Calculated properties

AlIrRuMo5 (Pmm2), neutral vacant Ir site (Va_Ir), 32-atom cell, μi = μi(pure element) | DFT (PBEsol) | E_f 4.01 eV
WTa4C2N3 (P3m1), neutral vacant Ta site (Va_Ta) (site 2 of 4), 40-atom cell, μi = μi(pure element) | r2SCAN meta-GGA | E_f 4.01 eV
antiperovskite InLa3N, neutral vacant La site (Va_La), 40-atom cell, μi = μi(pure element) | PET-OMat-S (machine-learned potential) | E_f 1.92 eV
ZrHf2ScN4 (P2/m), neutral vacant Zr site (Va_Zr), 32-atom cell, μi = μi(pure element) | PET-OMat-S (machine-learned potential) | E_f 2.77 eV
Ag2Zn3Al2 (C2/m), neutral Zn vacancy (next to 4 Ag, 3 Al and 5 Zn), 28-atom cell, from the pure elements | SOGGA (remark: doubtful: it includes the strain energy of another functional's geometry) | E_f 0.69 eV
RhIn5 (Pmma), neutral N interstitial, 24-atom cell, Rh-rich | HSE06 hybrid DFT (remark: doubtful: it includes the strain energy of another functional's geometry) | E_f 1.54 eV
ordered Rb0.5K1.5AuP (Pm), neutral vacant P site (Va_P) (site 1 of 2), 32-atom cell, μi = μi(pure element) | DFT (PBEsol) (remark: doubtful) | E_f 2.60 eV
InClBr2 (C2), neutral Cl-on-Br antisite (site 1 of 2), 32-atom cell, from the pure elements | r2SCAN+D3(BJ) | E_f -0.28 eV
ZrSc3O6 (P21/m), neutral vacant O site (Va_O) (site 2 of 6), 40-atom cell, μi = μi(pure element) | HSE06 hybrid DFT (remark: doubtful: it includes the strain energy of another functional's geometry) | E_f 6.91 eV
ordered Ge0.125Si0.875 (Pmn21), neutral vacant Si site (Va_Si) (site 7 of 7), 32-atom simulation cell, Si-rich chemical potentials | rev-vdW-DF2 (remark: doubtful: it includes the strain energy of another functional's geometry) | E_f 2.55 eV
CrInO3 (R-3), neutral In on the Cr site (In_Cr), 40-atom cell, μi = μi(pure element) | r2SCAN+rVV10 | E_f 1.71 eV
GaNiCoSc (F-43m), neutral Sc on the Ga site (Sc_Ga), 32-atom cell, μi = μi(pure element) | rMS-RPBEl (remark: doubtful: it includes the strain energy of another functional's geometry) | E_f 1.29 eV
Ba3NaN (P63/mmc), neutral B at an interstitial site (B_i), 30-atom cell, μi = μi(pure element) | r2SCAN meta-GGA | E_f 0.39 eV
Ga5In2P2As5 (Imm2), neutral vacant In site (Va_In) (next to 4 As), 28-atom cell, μi = μi(pure element) | DFT (PBEsol) | E_f 2.93 eV
AlCu3Ca2Ge4 (P-4m2), neutral vacant Ca site (Va_Ca), 30-atom cell, μi = μi(pure element) | AM05 (remark: doubtful: it includes the strain energy of another functional's geometry) | E_f 3.66 eV
BaHg2 (Imma), neutral Hg vacancy, 24-atom cell, Ba-rich | r2SCAN+SOC (remark: doubtful: it includes the strain energy of another functional's geometry) | E_f 0.15 eV